DFT results

With ωB97X-D3(BJ), we obtain for the gas-phase ligand exchange WO2Cl2 + Al(N(CH3)2)3 → WO2(N(CH3)2)Cl + Al(N(CH3)2)2Cl a W-N distance (new bond in the first product) of 1.91 Å, a W-N Mayer bond order (new bond in the first product) of 1.19, a Hirshfeld charge on the W in the first product of 0.77 e, a Al-Cl distance (new bond in the second product) of 2.10 Å, a Al-Cl Mayer bond order (new bond in the second product) of 1.13 and a Hirshfeld charge on the Al in the second product of 0.57 e.